DFT results

Q: What does PET-OMAD-S (machine-learned potential) give for ordered Sc0.5In0.5N in #59?
A: The average volume per atom is 12 A^3/atom.

Q: What does DFT-PBEsol give for Sc4TiVPt6 in C2/m?
A: The ΔHf is -1.0 eV atom⁻¹.

Q: What does DFT-PBEsol give for Au3Ag2 in C2/m?
A: The ΔHf is 0.0 eV atom⁻¹.

Task: estimate the TM result for Ca2VO4 in I4/mmm.
Answer: ΔHf -2.9 eV atom⁻¹